Bi(HSeO3)(SeO3) (#36), p-type conduction by r2SCAN with spin–orbit coupling -> Seebeck coefficient at 900 K (doping 1e+18 per cm³) 783 μV/K, Seebeck coefficient at 900 K (doping 1e+19 per cm³) 585 μV/K, Seebeck coefficient at 900 K (doping 1e+20 per cm³) 387 μV/K, Seebeck coefficient at 900 K (doping 1e+21 per cm³) 194 μV/K
BaAu2SnS4 (#20) by r2SCAN+rVV10 and r2SCAN -> strongest Raman line 297 cm-1, strongest Raman line percent of area 44, strongest Raman line efficiency 9700 ×10⁻⁹ per cm per sr, total Raman efficiency 22000 ×10⁻⁹ per cm per sr, mean electronic permittivity 6.86
Ba2AgBi (Fm-3m), holes by r2SCAN with spin–orbit coupling (remark: The undoped crystal's own electrons and holes change the coefficient by 10 μV/K or more up to 10¹⁸ per cm³ at 300 K, up to 10¹⁹ at 600 K and up to 10²⁰ at 900 K, and the second set's often at heavier doping and lower temperature too. Those values, of which some even have their sign reversed, hang on the gap, and on giving electrons and holes the same relaxation time. r2SCAN usually makes a gap too narrow. HSE06 gives these bands a gap of 0.23 eV) -> Seebeck coefficient at 300 K (doping 1e+18 per cm³) 395 μV/K, Seebeck coefficient at 300 K (doping 1e+19 per cm³) 292 μV/K, Seebeck coefficient at 300 K (doping 1e+20 per cm³) 118 μV/K, Seebeck coefficient at 300 K (doping 1e+21 per cm³) 50 μV/K
Eu2BrClF2 (P4mm) by r²SCAN -> mean phonon frequency (Eu) 96 cm-1, mean phonon frequency (Br) 109 cm-1, mean phonon frequency (Cl) 144 cm-1, mean phonon frequency (F) 252 cm-1